Computed values

r²SCAN gives hexagonal LaNi2Cu3 (#191) a size of the Ni NMR quadrupolar coupling C_Q of 9.59 MHz, a highest zero-field quadrupole resonance frequency of the Ni nuclei of 4.80 MHz, a V_zz(Cu) of 5.28 ×10²¹ V/m², a copper electric field gradient (EFG) asymmetry parameter of 0.63, a size of the Cu NMR quadrupolar coupling C_Q of 28.1 MHz and a highest zero-field quadrupole resonance frequency of the Cu nuclei of 14.9 MHz.
r²SCAN predicts that rhombohedral Ba2CoRhGa6 (#166) has a size of the Ga NMR quadrupolar coupling C_Q of 47.8 MHz and a highest zero-field quadrupole resonance frequency of the Ga nuclei of 24.1 MHz.
r²SCAN gives monoclinic ZnScF5 (#15) a size of the Sc NMR quadrupolar coupling C_Q of 17.7 MHz and a highest zero-field quadrupole resonance frequency of the Sc nuclei of 3.65 MHz.
r2SCAN+rVV10 gives NaSr2SbBr8 (P2/m) a size of the Sr NMR quadrupolar coupling C_Q of 12.0 MHz, a highest zero-field quadrupole resonance frequency of the Sr nuclei of 1.92 MHz, a V_zz(Sb) of 6.04 ×10²¹ V/m², an antimony electric field gradient (EFG) asymmetry parameter of 0.02, a size of the Sb NMR quadrupolar coupling C_Q of 79.3 MHz and a highest zero-field quadrupole resonance frequency of the Sb nuclei of 23.8 MHz.
r2SCAN+rVV10 gives rhombohedral TaHSeS (#160) a size of the H NMR quadrupolar coupling C_Q of 0.060 MHz, a highest zero-field quadrupole resonance frequency of the H nuclei of 0.045 MHz, a V_zz(Se) of -2.18 ×10²¹ V/m², a selenium electric field gradient (EFG) asymmetry parameter of 0.00, a V_zz(S) of -1.97 ×10²¹ V/m² and a sulfur electric field gradient (EFG) asymmetry parameter of 0.00.
r²SCAN gives Zr2VSi2 (P4/mbm) a size of the V NMR quadrupolar coupling C_Q of 1.40 MHz, a highest zero-field quadrupole resonance frequency of the V nuclei of 0.288 MHz, a V_zz(Si) of 2.18 ×10²¹ V/m² and a silicon electric field gradient (EFG) asymmetry parameter of 0.36.
r²SCAN predicts that hexagonal TaCoAs (#189) has a size of the Co NMR quadrupolar coupling C_Q of 9.91 MHz and a highest zero-field quadrupole resonance frequency of the Co nuclei of 2.10 MHz.
r2SCAN+rVV10 gives rhombohedral antimony arsenide (#166) a size of the As NMR quadrupolar coupling C_Q of 30.0 MHz and a highest zero-field quadrupole resonance frequency of the As nuclei of 15.0 MHz.
r²SCAN predicts that tetragonal Sc4Pd4Pt5 (#87) has a size of the Pd NMR quadrupolar coupling C_Q of 97.5 MHz and a highest zero-field quadrupole resonance frequency of the Pd nuclei of 27.3 MHz.
r²SCAN predicts that monoclinic Y4NiAl (#11) has a size of the Al NMR quadrupolar coupling C_Q of 3.48 MHz and a highest zero-field quadrupole resonance frequency of the Al nuclei of 0.961 MHz.
r²SCAN gives monoclinic PdCu6Zn2 (#12) a size of the Zn NMR quadrupolar coupling C_Q of 3.95 MHz and a highest zero-field quadrupole resonance frequency of the Zn nuclei of 1.18 MHz.
r²SCAN predicts that hexagonal Zr3PtAu2Al3 (#189) has a size of the Al NMR quadrupolar coupling C_Q of 2.72 MHz and a highest zero-field quadrupole resonance frequency of the Al nuclei of 0.788 MHz.
r²SCAN predicts that pseudobrookite Sc2TiO5 has a size of the Ti NMR quadrupolar coupling C_Q of 25.3 MHz and a highest zero-field quadrupole resonance frequency of the Ti nuclei of 5.25 MHz.
r2SCAN+rVV10 predicts that rhombohedral Ge2VSe4 (#166) has a size of the V NMR quadrupolar coupling C_Q of 5.22 MHz and a highest zero-field quadrupole resonance frequency of the V nuclei of 1.12 MHz.
r²SCAN predicts that ZrTi2Ni9 (R-3m) has a size of the Ti NMR quadrupolar coupling C_Q of 5.94 MHz and a highest zero-field quadrupole resonance frequency of the Ti nuclei of 1.27 MHz.
r²SCAN gives orthorhombic Cu2NiS3 (#44) a size of the Ni NMR quadrupolar coupling C_Q of 4.58 MHz and a highest zero-field quadrupole resonance frequency of the Ni nuclei of 2.33 MHz.
r²SCAN gives tetragonal LaCo2C2 (#139) a size of the Co NMR quadrupolar coupling C_Q of 10.8 MHz, a highest zero-field quadrupole resonance frequency of the Co nuclei of 2.31 MHz, a V_zz(C) of -0.12 ×10²¹ V/m² and a carbon electric field gradient (EFG) asymmetry parameter of 0.00.
r²SCAN predicts that orthorhombic LaNi2PtB (#74) has a size of the Ni NMR quadrupolar coupling C_Q of 14.9 MHz, a highest zero-field quadrupole resonance frequency of the Ni nuclei of 8.33 MHz, a V_zz(B) of -0.63 ×10²¹ V/m², a boron electric field gradient (EFG) asymmetry parameter of 0.84, a size of the B NMR quadrupolar coupling C_Q of 0.614 MHz and a highest zero-field quadrupole resonance frequency of the B nuclei of 0.341 MHz.
r²SCAN gives orthorhombic Ca2BN2H (#62) a size of the H NMR quadrupolar coupling C_Q of 0.0021 MHz and a highest zero-field quadrupole resonance frequency of the H nuclei of 0.002 MHz.
r²SCAN gives orthorhombic CuZnSb2 (#38) a size of the Zn NMR quadrupolar coupling C_Q of 14.5 MHz and a highest zero-field quadrupole resonance frequency of the Zn nuclei of 4.25 MHz.
r²SCAN predicts that tetragonal Ta2NbRh3 (#123) has a size of the Nb NMR quadrupolar coupling C_Q of 11.8 MHz and a highest zero-field quadrupole resonance frequency of the Nb nuclei of 1.97 MHz.
r²SCAN gives orthorhombic K2Zn3S4 (#72) a size of the S NMR quadrupolar coupling C_Q of 5.84 MHz and a highest zero-field quadrupole resonance frequency of the S nuclei of 3.31 MHz.
r²SCAN gives tetragonal La2ZrIr3Ge4 (#115) a size of the Zr NMR quadrupolar coupling C_Q of 20.7 MHz and a highest zero-field quadrupole resonance frequency of the Zr nuclei of 6.20 MHz.
r²SCAN gives La2Ir4Sn3Sb (P-4m2) a size of the Sb NMR quadrupolar coupling C_Q of 127 MHz and a highest zero-field quadrupole resonance frequency of the Sb nuclei of 38.2 MHz.
r²SCAN predicts that orthorhombic Sc4AsS2 (#63) has a size of the S NMR quadrupolar coupling C_Q of 2.11 MHz and a highest zero-field quadrupole resonance frequency of the S nuclei of 1.08 MHz.
r2SCAN+rVV10 gives triclinic C8H9ClN4O (#2) a size of the Cl NMR quadrupolar coupling C_Q of 7.59 MHz and a highest zero-field quadrupole resonance frequency of the Cl nuclei of 3.92 MHz.
r²SCAN gives trigonal Fr3La(AsO4)2 (#164) a size of the As NMR quadrupolar coupling C_Q of 39.5 MHz and a highest zero-field quadrupole resonance frequency of the As nuclei of 19.8 MHz.
r²SCAN gives YScPdGa (Amm2) a size of the Ga NMR quadrupolar coupling C_Q of 33.1 MHz and a highest zero-field quadrupole resonance frequency of the Ga nuclei of 16.5 MHz.
r²SCAN gives trigonal MgVTeO6 (#163) a size of the O NMR quadrupolar coupling C_Q of 6.60 MHz and a highest zero-field quadrupole resonance frequency of the O nuclei of 1.80 MHz.
r2SCAN+rVV10 gives tetragonal Rb2TcBr4Cl2 (#139) a size of the Tc NMR quadrupolar coupling C_Q of 9.52 MHz, a highest zero-field quadrupole resonance frequency of the Tc nuclei of 1.59 MHz, a V_zz(Br) of 31.3 ×10²¹ V/m², a bromine electric field gradient (EFG) asymmetry parameter of 0.03, a size of the Br NMR quadrupolar coupling C_Q of 234 MHz and a highest zero-field quadrupole resonance frequency of the Br nuclei of 117 MHz.
r²SCAN gives monoclinic Zr4CoNiBi2 (#6) a size of the Ni NMR quadrupolar coupling C_Q of 17.3 MHz and a highest zero-field quadrupole resonance frequency of the Ni nuclei of 8.65 MHz.
r2SCAN+rVV10 predicts that Rb5NaAs2 (P63/mmc) has a size of the As NMR quadrupolar coupling C_Q of 18.7 MHz and a highest zero-field quadrupole resonance frequency of the As nuclei of 9.36 MHz.